First-principles data

[r2SCAN] grain-boundary N in fcc Cu (Σ7 twist, (111) plane), most stable site, one solute atom per 1.16 nm²: distance between the nitrogen solute and its closest copper neighbor = 1.94 Å, Bader charge of the nitrogen solute = -1.21 e, Voronoi atomic volume of segregated N = 7.7 Å³